Simulation summary

| Formula | System | Functional | Remark | Result |
|---|---|---|---|---|
| polar orthorhombic (Pca21) ZrO2 with Sr on 3.12% of the cation sites and compensating vacancies on 1.56% of the O sites | (001) film at +3% biaxial strain, one quasi-random Zr31SrO63 cell, uniform polarization reversal with oxygen crossing the cation planes, through Pbcm | r²SCAN+rVV10 | not checked against measurements | energy barrier to polarisation reversal, ΔE<sub>b</sub> 141.9 meV per formula unit; energy of the switched state relative to the initial state, with the dopant sites unchanged 0.0 meV per formula unit; half of the polarisation reversal 2P_s along the c-axis 71.4 μC/cm² |
| amorphous In-Ga oxide (In:Ga = 1:1) | O atom (bonded to 3 In and 1 Ga; 2.67 Å from the defect) at an O vacancy (charge 0; the missing O was bonded to 1 In and 3 Ga; nearest metals In at 1.5 Å, Ga at 1.6 Å, Ga at 2.7 Å, Ga at 2.7 Å and Ga at 3.1 Å) | HSE06 on r²SCAN geometries | such values missed their lab check; a learned potential made the glass; includes a lasting rearrangement of the glass | C_Q(¹⁷O) -1.72 MHz |
| amorphous SiO<sub>2</sub> with 4.1 OH/nm² | band of the O-H stretch of weakly hydrogen-bonded OH bonded to Si (2 modes per cell) at the reacting site before the step O-H* + O-HfCl3* → (O)2HfCl2* + HCl (earlier: HfCl4 binds at O-H and loses Cl as HCl), 1.5 nm² cell | r²SCAN+rVV10 | such values missed their lab check in r2SCAN+rVV10; one small patch, and a learned potential made the glass; rough for a hydrogen-bonded group | anharmonic wavenumber estimated from a Morse potential 3528 cm^-1 |
| Σ61 (11 1 0)[001] symmetric tilt grain boundary in bcc W | - | r2SCAN | not checked against measurements | work of separation from the relaxed surface energies of the pristine crystal 6.91 J/m2; W<sub>sep</sub> (perfect crystal, cleaved on the boundary planes) 8.70 J/m2 |
| β-Si3N4(0001) with 6.0 NH2 and 6.0 NH per nm² | band of the N-H stretch of hydrogen-bonded NH bonded to two Si (the higher in wavenumber of 2 such; one mode per cell) at the reacting site after the step N-H* + SiH2I2 → N-SiH2I* + HI, 1.5 nm² cell | PBEsol | not checked against measurements; the product may have lower forms | absolute IR intensity A per cell (E-field perpendicular to the surface) 39 km/mol |
| Ta(CH3NCH2)(N(CH3)2)4 adsorbed on N-terminated ε-TaN(10-11) | - | r²SCAN+rVV10//rev-vdW-DF2 | the same calculation in rev-vdW-DF2 missed its lab check; some starts fell apart, so it may be short-lived | formation energy w.r.t. Ta(s) + CH<sub>4</sub>(g) + NH<sub>3</sub>(g) + H<sub>2</sub>(g) 6.06 eV |
| gaseous SiH2Br | name: bromosilyl radical | binary-encounter-Bethe (BEB) theory on Hartree-Fock orbitals with an ωB97M-V threshold | not checked against measurements | electron-impact TICS at 70 eV 8.13 Å²; electron-impact TICS at 100 eV 7.51 Å²; electron-impact TICS at 200 eV 5.53 Å²; electron-impact TICS at 500 eV 3.05 Å²; electron-impact TICS at 1000 eV 1.80 Å² |
| slab of Si<sub>0.5</sub>Ge<sub>0.5</sub>(100)-(2×1) with each dimer atom capped by a single H and HF subsequently added at an areal density of 1.6 nm⁻² | recoil ejection of F from the surface, kick along the outward normal to the F atom, which has 1 F-Si bond to the surface and lies 0.23 Å below the highest atom, 1.22 nm² cell at 0 K, one trajectory after a recoil of 7.8 eV | r²SCAN molecular dynamics | - | attractive force drawing F back to the surface after 6.25 fs 3.70 eV/Å; attractive force drawing F back to the surface after 13.4 fs 3.22 eV/Å; attractive force drawing F back to the surface after 20.38 fs 2.61 eV/Å; attractive force drawing F back to the surface after 30.88 fs 1.92 eV/Å; attractive force drawing F back to the surface after 42.88 fs 0.94 eV/Å; attractive force drawing F back to the surface after 56.38 fs 0.51 eV/Å |
| Cp2MoH2/O<sub>2</sub>/H<sub>2</sub> thermal ALD process for Mo on Mo(321) | doses: 10 Pa for 2 s then 100 Pa for 10 s then 100 Pa for 10 s, with 5 s purges | a mean-field microkinetic model on r²SCAN+rVV10//rev-vdW-DF2 (worse than guessing on published processes) | this model missed its lab check; every site acts as a step edge in the model; the precursor already loosens a ligand as it lands; the model has no sink for the precursor's carbon, so any that stays limits growth; saturation is unsure, as dense layers rebuild the surface; self-limited growth | net growth per cycle of molybdenum at a deposition temperature of 400 °C 1.9 atoms/nm² |
| native oxide of molybdenum, modeled as amorphous MoO<sub>3</sub> with 4.1 OH per nm² | reaction HfCl4 → HfCl3* + Cl*, 1.46 nm² cell, gas at 10 Pa | transition-state theory on optB88-vdW//r²SCAN+rVV10 | r2SCAN+rVV10 missed its lab check on sticking probabilities; an upper limit; from a constrained structure, not a true saddle; one patch of a glass that a learned potential made; other bonds change too; the product can fall back, so it assumes a further step that takes 1 s; with estimated vibrations | log10(net TOF / s⁻¹) at 150 °C, without competing reactions -0.8; log10(net TOF / s⁻¹) at 250 °C, without competing reactions -3.3; log10(net TOF / s⁻¹) at 350 °C, without competing reactions -5.0; log10(net TOF / s⁻¹) at 450 °C, without competing reactions -6.2 |
| uncovered (111) face of rhodium | surface Rh atom (bonded to 9 Rh, and to N of the adsorbate; 0.1 Å above the adsorbate-free surface's top heavy atom) beside intact adsorbed NH3, coverage 1.01 per nm² | r²SCAN on r²SCAN+rVV10 geometries | - | Bader atomic charge q(Rh) in the electronic ground state 0.11 e; Bader charge on Rh in the core-hole state, including the charge of the hole -0.01 e |
| gas-phase dissociative electron attachment e⁻ + AlCl(OMe) → AlCl⁻ + OCH3 | - | CCSD(T)//ωB97X-D3(BJ) | not checked against measurements | E<sub>th</sub> (thermochemical, 0 K) 2.70 eV |